r2SCAN+rVV10 run on (20-1)-oriented Ge2SbTe4 surface (C2/m, monoclinic), terminated by Te over Ge finished: outward displacement of the outermost Te atoms relative to the slab centre = 0.03 Å